Computed values

1. MoCoNi2Si5(0 1 0) surface in Imm2, 5.7 Å film: r2SCAN+rVV10 (remark: doubtful: it includes the strain energy of another functional's geometry) surface energy 2.00 J/m²
2. Sc2MoO6(0 0 1) surface in P42/mnm, 18.5 Å film: DFT (PBEsol) ionization energy 4.49 eV
3. W5GeSi9 in I4mm, Ti dopant on a W site (site 3 of 5), 10% Ti: hybrid DFT (HSE06) density of states within about 0.4 eV of the Fermi level 0.148 states/eV per atom
4. Co3NiAl3(11-20) surface in R3m, 6.6 Å film: DFT (PBEsol) work function 4.30 eV
5. Tl5F3Br2 in C2/m, Cl dopant on a F site (4-fold site), 1 in 9: DFT (PBEsol) lattice constant b 4.294 Å, lattice constant c 10.22 Å, mean distance from the doped site to its 4 nearest neighbours 3.010 Å, change in volume per atom -0.264 %
6. CuIn3(0 1 0) surface in P21/m, 15.8 Å film: HSEsol density of states within about 0.2 eV of the Fermi level 0.333 states/eV per atom
7. Ca5Zn4Ge in P4/mmm: HSEsol density of states within about 0.2 eV of the Fermi level 0.522 states/eV per atom
8. IrZnIn2(0001) surface in P63/mmc, 8.6 Å film: DFT (r2SCAN) density of states within about 0.2 eV of the Fermi level 0.455 states/eV per atom